First-principles data

Q³ α-cristobalite SiO2(101) surface (4.9 SiOH nm⁻²), band of the O-H stretch of weakly hydrogen-bonded OH bonded to Si (one mode per cell) at the reacting site before the step O-Ru(C5H5)* + H2O → O-Ru(OH)* + CpH (earlier: RuCp2 binds at O-H and loses Cp as CpH), supercell cross-section 1.6 nm² by rev-vdW-DF2 (remark: such values missed their lab check in r2SCAN+rVV10) → harmonic normal-mode frequency 3527 1/cm
Si(110) with adsorbed H covering the rest of the surface, loss peak (mostly the Si-H stretch of SiH bonded to Ge and two Si) in the infrared difference spectrum (after less before, reacting groups only, field normal to the surface, 20 cm-1 line width) of the step SiH3CH3(g) → SiH2CH3* + H* (at two bonded surface atoms (bare Ge and bare Ge)), supercell cross-section 1.3 nm² by r2SCAN+rVV10 (remark: the product may have lower forms) → harmonic normal-mode frequency 2128 1/cm